DFT (PBEsol) run on Cu4ZrSnS6 (Cm) (remark: doubtful: it relaxed to a cell whose proportions differ from the given one's by over 8%) finished: enthalpy of mixing ΔH_mix from the Imm2 end members Cu2SnS3 and Cu2ZrS3 = 63.58 meV/atom